First-principles data

We ran HSE06 on a Mg vacancy neighboring a substitutional Ti impurity at the Mg site in MgO (magnesium monoxide) (charge +1, spin 1/2, about Cs symmetry, nucleus: O with 6 Mg at 2.08 to 2.14 Å, 2.94 Å from the atom with the most spin, mean of 2 alike) (remark: HSE06, which gave the structure, may spread the hole too far) and found that its net p spin on the atom (in its PAW sphere) is 0.025 electrons. We ran HSE06 on a Rh interstitial defect in α-aluminium oxide (charge +2, spin 1/2, about Ci symmetry, nucleus: O with 4 Al at 1.88 to 2.08 Å and 1 Rh at 2.16 Å, 2.16 Å from the atom with the most spin, mean of 2 alike) and found that its net p spin on the atom (in its PAW sphere) is 0.099 electrons. When a N antisite on the B site neighboring a substitutional Mg impurity at the B site in h-boron nitride (at the measured lattice, charge +2, spin 1/2, about C1 symmetry, nucleus: N with 3 B at 1.44 to 1.46 Å, 2.41 Å from the atom with the most spin) is calculated with HSE06, the net p spin on the atom (in its PAW sphere) is 0.036 electrons. We ran HSE06 on an O vacancy neighboring a substitutional Ba impurity at the Hf site in monoclinic hafnium dioxide (charge -3, spin 1/2, on the O site with 3 Hf at a mean 2.08 Å, about C1 symmetry, nucleus: O with 4 Hf at 2.11 to 2.41 Å, 2.41 Å from the atom with the most spin) and found that its net p spin on the atom (in its PAW sphere) is 0.004 electrons. We ran HSE06 on a substitutional Ru impurity at the Zr site in monoclinic zirconium oxide (charge +2, spin 1, about C1 symmetry, nucleus: O with 1 Ru at 2.01 Å and 3 Zr at 2.21 to 2.34 Å, 2.01 Å from the atom with the most spin) (remark: the ground state is unsure) and found that its net p spin on the atom (in its PAW sphere) is 0.029 electrons. We ran HSE06 on a substitutional Ca impurity at the Ga site in GaN (gallium mononitride) (charge 0, spin 1/2, about Cs symmetry, nucleus: N with 4 Ga at 1.93 to 1.96 Å, 2.89 Å from the atom with the most spin, mean of 2 alike) and found that its net p spin on the atom (in its PAW sphere) is 0.044 electrons. We ran HSE06 on a substitutional Mg impurity at the Ga site neighboring a substitutional Mg impurity at the Ga site in β-gallia (C2/m) (charge +1, spin 3/2, on the Ga site with 6 O at a mean 2.00 Å and the Ga site with 6 O at a mean 2.00 Å, about C1 symmetry, nucleus: O with 2 Ga at 1.91 to 2.12 Å and 1 Mg at 2.15 Å, with the most spin) and found that its net p spin on the atom (in its PAW sphere) is 0.701 electrons. We ran HSE06 on Cr on Al's site in wurtzite AlN (P63mc) (charge 0, spin 3/2, about Cs symmetry, nucleus: N with 3 Al at 1.89 Å and 1 Cr at 1.97 Å, 1.97 Å from the atom with the most spin) and found that its net p spin on the atom (in its PAW sphere) is -0.014 electrons.